Simulation summary

| Compound | Case | Method | Remark | Result |
|---|---|---|---|---|
| F on O's site in amorphous In-Ga oxide (In:Ga = 3:1) | at an O site originally bonded to Ga at 1.93 Å, Ga at 1.93 Å, In at 2.13 Å | r2SCAN | a learned potential made the glass; not checked against measurements; one site in one model; in a larger cell the conduction band may take its electrons | (1+/1−) CTL below the CBM -2.06 eV |
| O interstitial in amorphous In-Ga-Zn-O (In:Ga:Zn = 2:3:1) | at a site where it rests at charge 0 as a peroxide ion, with O bonded to Ga at 2.06 Å, Ga at 2.24 Å, In at 2.28 Å, and O bonded to In at 2.19 Å, In at 2.45 Å | HISS | a learned potential made the glass; not checked against measurements, and a related check on crystals missed; a single hole may be bound too weakly; one site in one model | (0/1−) CTL below the CBM 0.77 eV; (1−/2−) CTL below the CBM 1.42 eV; (0/1−) CTL above the VBM 2.87 eV; (1−/2−) CTL above the VBM 2.22 eV |
| interstitial O in amorphous InGaZnO4 of low density (5.53 g/cm³) | at a site where it rests at charge 0 as a peroxide ion, with O bonded to Ga at 1.91 Å, Zn at 2.02 Å, and O bonded to Zn at 1.90 Å, In at 2.20 Å | r2SCAN | a learned potential made the glass; not checked against measurements, and a related check on crystals missed; a single hole may be bound too weakly; one site in one model; includes a lasting rearrangement of the glass; a lower form of another sort isn't counted | (0/1−) CTL below the CBM 0.85 eV; (1−/2−) CTL below the CBM 1.30 eV; (0/1−) CTL above the VBM 0.61 eV; (1−/2−) CTL above the VBM 0.16 eV |
| an O vacancy in amorphous In-Zn oxide (In:Zn = 1:5) | 150-atom sample no. 3 | DD-PBE0 | a learned potential made the glass; not checked against measurements; corrected for the glass's own relaxation | trap depth below EC of the (+2/0) level, with the energetically preferred site taken for each charge -0.07 eV |
| vacant O site in amorphous In–Zn oxide (In:Zn = 2:1) | 168-atom sample no. 4 | DD-PBE0 | a learned potential made the glass; not checked against measurements | trap depth below EC of the (+2/0) level, with the energetically preferred site taken for each charge -0.38 eV |
| Si on N's site in free-standing monolayer h-BN | - | dielectric-dependent range-separated hybrid r2SCAN | the conduction band edge is a weakly bound state; such values missed their lab check | (1+/0) CTL below the CBM 6.45 eV; (0/1−) CTL below the CBM 3.19 eV |
| interstitial O2 in a-InGaZnO with In:Ga:Zn = 10:1:1 | at a site beside a void where it rests at charge 0 as a triplet O2 molecule, with O bonded to In at 2.61 Å, and O bonded to Zn at 2.40 Å | HISS | a learned potential made the glass; not checked against measurements, and a related check on crystals missed; one site in one model | (0/2−) CTL below the CBM 0.97 eV; (0/1−) CTL below the CBM 1.05 eV; (1−/2−) CTL below the CBM 0.90 eV |
| N-for-O substitution in amorphous In-Ga oxide with 1 In to every 5 Ga | at an O site originally bonded to Ga at 1.85 Å, Ga at 1.86 Å, In at 2.18 Å | DD-PBE0 | a learned potential made the glass; not checked against measurements, and a related check on crystals missed; one site in one model | (1+/1−) CTL below the CBM 1.12 eV; (1+/1−) CTL above the VBM 2.86 eV |
| N on O's site in amorphous In-Ga-Zn oxide (In:Ga:Zn = 1:4:1) | at an O site originally bonded to Ga at 1.87 Å, Ga at 2.10 Å, In at 2.18 Å | r2SCAN | a learned potential made the glass; not checked against measurements, and a related check on crystals missed; a single hole may be bound too weakly; one site in one model | (1+/0) CTL below the CBM 1.46 eV; (0/1−) CTL below the CBM 0.13 eV; (1+/0) CTL above the VBM 0.23 eV; (0/1−) CTL above the VBM 1.55 eV |
| O interstitial in amorphous In-Ga-Zn-O (In:Ga:Zn = 5:1:6) | at a site where it rests at charge 0 as a peroxide ion, with O bonded to Ga at 1.88 Å, In at 2.37 Å, and O bonded to Zn at 2.01 Å, Zn at 2.12 Å, In at 2.36 Å | HSE06 | a learned potential made the glass; not checked against measurements, and a related check on crystals missed; a single hole may be bound too weakly; one site in one model; includes a lasting rearrangement of the glass | (0/1−) CTL below the CBM 1.05 eV; (1−/2−) CTL below the CBM 0.79 eV; (0/1−) CTL above the VBM 1.11 eV; (1−/2−) CTL above the VBM 1.37 eV |
| N-for-O substitution in amorphous In-Ga oxide with 1 In to every 1 Ga | at an O site originally bonded to Ga at 1.84 Å, Ga at 1.86 Å, In at 2.08 Å | HISS | a learned potential made the glass; not checked against measurements, and a related check on crystals missed; one site in one model | (1+/1−) CTL below the CBM 0.85 eV; (1+/1−) CTL above the VBM 2.76 eV |
| interstitial O2 in a-InGaZnO with In:Ga:Zn = 1:1:2 | at a site beside a void where it rests at charge 0 as a triplet O2 molecule, with O bonded to no metal, and O bonded to no metal | HSE06 (relaxed in HSE06) | a learned potential made the glass; not checked against measurements, and a related check on crystals missed; one site in one model | (0/2−) CTL below the CBM 0.39 eV; (0/1−) CTL below the CBM 0.39 eV; (1−/2−) CTL below the CBM 0.38 eV |